Simulation summary

Si(100)-(2×1), with one H on each dimer atom, etch step F2(g) → F (on a further Si) + F (on its neighbour Si), with the surface's Si-Si and Si-Si parted (the first reaction of F2 near the Si-Si back bond of (*Si)2(*SiH)SiH), 1.18 nm² cell by r2SCAN+rVV10 → zero-point correction to the reaction energy (from the separated reactants to the product) 0.04 eV
H-terminated Si(001)-(2×1) except at the reaction site, reaction GeH3* + H* → GeH2* + H2(g) (elimination from an adsorbed fragment; the group's H leaves with the other site's H) at the two atoms of one dimer (Ge-GeH3 and Ge-H), 2.36 nm² cell by r2SCAN+rVV10 (remark: the path's product lies well above the lowest) → zero-point correction to the reaction energy (to the separated products) -0.18 eV